Calculated properties

Q³ α-cristobalite SiO2(101) surface (4.9 SiOH nm⁻²), band of the O-H stretch of hydrogen-bonded OH bonded to Si (the lower in wavenumber of 2 such; one mode per cell) at the reacting site after the step Ge-O-H* + Hf(NMe2)4 → Ge-O-Hf(NMe2)3* + HNMe2 (earlier: GeCl4 binds at O-H and loses Cl as HCl, then H2O replaces the grafted group's Cl with OH, releasing HCl (three times)), 1.6 nm² cell by rev-vdW-DF2 (remark: the product may have lower forms) -> average bond length for the stretching mode 1.007 Å